r2SCAN predicts that Sn3Pd7Mn2 (I4/mmm, no. 139) has a B_0 of 148 GPa.